| formula | space group | system | theory | remark | result |
|---|---|---|---|---|---|
| triclinic BiCrS₃ | P1̄ | Ti substitutional on Bi (Ti(Bi)), 1 in every 6 substituted | rVV10 | - | net spin moment of the cell 19 μB; largest spin moment on one atom 2.969 μB |
| orthorhombic Al₄N₃P | Cmc2₁ | neutral missing N atom (v(N)) (site 2 of 2), 48-site supercell | r²SCAN+D4 | - | net spin moment of the cell 1 μB; largest spin moment on one atom 0.054 μB |
| LaNiO2 | P4/mmm | Ba substituting for La, 1 in 8 | PBEsol | doubtful | net spin moment of the cell 1.816 μB; largest spin moment on one atom 0.203 μB |
| orthorhombic La₃AlO₆ | Cmc2₁ | P substitutional on O (P(O)) (site 3 of 4), 1 in every 24 substituted | PBEsol | - | net spin moment of the cell 1 μB; largest spin moment on one atom 0.370 μB |
| orthorhombic Mg₂SnZnO₄ | Pmm2 | Cu substitutional on Zn (Cu(Zn)), 1 in every 4 substituted | mBEEF | - | net spin moment of the cell 1 μB; largest spin moment on one atom 0.520 μB |
| monoclinic AgNCO | P2₁/m | Ru substitutional on Ag (Ru(Ag)), 1 in every 8 substituted | rVV10 | - | net spin moment of the cell 3 μB; largest spin moment on one atom 2.022 μB |
| ScGeNbO6 | P42nm | Fe substituting for Ge, 25% Fe | PBEsol | - | net spin moment of the cell 2 μB; largest spin moment on one atom 1.602 μB |
| CeNiAs | P-6m2 | neutral Ce vacancy, 24-atom cell | vdW-DF-cx | - | net spin moment of the cell 2.847 μB; largest spin moment on one atom 0.424 μB |
| Hg3SeTe2 | P3m1 | neutral Hg-on-Se antisite (site 2 of 2), 36-atom cell | M06-SX | doubtful | net spin moment of the cell 0.000 μB |
| orthorhombic ordered Cd₀.₆₂₅Hg₀.₃₇₅Se₀.₂₅Te₀.₇₅ | Pmm2 | Sb substitutional on Te (Sb(Te)) (site 2 of 4), 1 in every 12 substituted | r²SCAN+D4 | doubtful | net spin moment of the cell 0.333 μB; largest spin moment on one atom 0.069 μB |
| orthorhombic Ca₂PtO₄ | Cmmm | N substitutional on O (N(O)) (4-fold site), 1 in every 16 substituted | PBEsol | - | net spin moment of the cell 1 μB; largest spin moment on one atom 0.442 μB |
| rhombohedral Ba₃NiO₄ | R3̄c | Lu substitutional on Ba (Lu(Ba)), 1 in every 12 substituted | r2SCAN | - | net spin moment of the cell 7 μB; largest spin moment on one atom 1.398 μB |
| thortveitite-type indium pyrosilicate | - | W substitutional on Si (W(Si)), 16.7% W substitution | PBEsol | doubtful: the moment doesn't fit the electron count, so bands are partly filled on this k-mesh | net spin moment of the cell 1.333 μB; largest spin moment on one atom 0.457 μB |
| LiBaOH | P4/nmm | Zn substituting for Li, 1 in 8 | r2SCAN | doubtful: the moment doesn't fit the electron count, so bands are partly filled on this k-mesh | net spin moment of the cell 0.852 μB; largest spin moment on one atom 0.093 μB |
| ZrSiO4 | I41/amd | Na substituting for Si, 1 in 6 | r²SCAN+D3(BJ)-ATM | - | net spin moment of the cell 3 μB; largest spin moment on one atom 0.873 μB |
| kesterite copper zinc tin selenide | - | Co substitutional on Sn (Co(Sn)), 1 in every 5 substituted | PBEsol+SOC | doubtful: the moment doesn't fit the electron count, so bands are partly filled on this k-mesh | net spin moment of the cell 1.495 μB; largest spin moment on one atom 1.717 μB; largest orbital moment on one atom, in size 0.145 μB |
| KNiRhCl6 | P312 | neutral Kr interstitial, 27-atom cell | TM | - | net spin moment of the cell 6 μB; largest spin moment on one atom 1.541 μB |
| monoclinic Ga₃P₂As | C2/m | neutral missing Ga atom (v(Ga)) (next to 1 Ga and 3 P), 36-site supercell | MS0 | doubtful: the moment doesn't fit the electron count, so bands are partly filled on this k-mesh | net spin moment of the cell 0.510 μB; largest spin moment on one atom 0.064 μB |
| rhombohedral ScCr₂AlO₆ | R3 | neutral Sc self-interstitial (Scᵢ), 40-site supercell | rev-vdW-DF2+U | - | net spin moment of the cell 25 μB; largest spin moment on one atom 3.244 μB |
| tetragonal Sr₅Cu₂O₈ | I4/mmm | neutral Cu self-interstitial (Cuᵢ), 45-site supercell | PBEsol | doubtful: the moment doesn't fit the electron count, so bands are partly filled on this k-mesh | net spin moment of the cell 0.687 μB; largest spin moment on one atom 0.201 μB |
| tetragonal strontium oxyorthosilicate (Sr₃SiO₅) | P4/ncc | Ag substitutional on Sr (Ag(Sr)) (6-fold site), 1 in every 12 substituted | PBEsol | - | net spin moment of the cell 1 μB; largest spin moment on one atom 0.332 μB |
| orthorhombic RaSr₃S₄ | Cmmm | neutral missing Sr atom (v(Sr)) (site 1 of 2), 32-site supercell | PBEsol | - | net spin moment of the cell 2 μB; largest spin moment on one atom 0.278 μB |
| orthorhombic MgGeN2 | Pna21 | Co substituting for Ge, 12.5% Co | HLE17 | - | net spin moment of the cell 4.995 μB; largest spin moment on one atom 2.824 μB |
| triclinic SbBrCl₃ | P1 | S substitutional on Br (S(Br)) (site 1 of 2), 1 in every 6 substituted | r²SCAN+D3(BJ) | - | net spin moment of the cell 1 μB; largest spin moment on one atom 0.651 μB |
| orthorhombic bismuth chromite | - | Si substitutional on Bi (Si(Bi)), 1 in every 8 substituted | r2SCAN | not the ground state | net spin moment of the cell 23 μB; largest spin moment on one atom 2.528 μB |
| rhombohedral perovskite lanthanum aluminium oxide | - | Hg substitutional on Al (Hg(Al)), 1 in every 14 substituted | r²SCAN+D4 | - | net spin moment of the cell 1 μB; largest spin moment on one atom 0.252 μB |
| tetragonal In₅NP₄ | I4̄ | neutral missing In atom (v(In)) (next to 1 N), 30-site supercell | PBEsol | doubtful | net spin moment of the cell 0.224 μB; largest spin moment on one atom 0.014 μB |
| tetragonal ordered Mg₀.₃₇₅Cd₀.₃₇₅Zn₀.₂₅S | P4̄ | neutral missing Zn atom (v(Zn)) (site 1 of 2), 32-site supercell | DD-r²SCANH | - | net spin moment of the cell 1.998 μB; largest spin moment on one atom 0.312 μB |
| beta-dialuminium titanium pentaoxide | - | Pd substitutional on Al (Pd(Al)), 25% Pd substitution | optB86b-vdW | - | net spin moment of the cell 1 μB; largest spin moment on one atom 0.561 μB |
| monoclinic ordered Cd₀.₆Zn₀.₄S | C2 | P substitutional on S (P(S)) (site 2 of 3), 10% P substitution | PBEsol | doubtful | net spin moment of the cell 0.122 μB; largest spin moment on one atom 0.029 μB |
| rhombohedral Cd₃Zn₄O₇ | R3m | neutral missing Zn atom (v(Zn)) (site 3 of 4), 42-site supercell | r²SCAN+rVV10 | - | net spin moment of the cell 1.952 μB; largest spin moment on one atom 0.339 μB |
| orthorhombic TaVO₅ | Pmc2₁ | neutral missing Ta atom (Va(Ta)), 28-site supercell | r2SCAN | - | net spin moment of the cell 5.002 μB; largest spin moment on one atom 1.089 μB |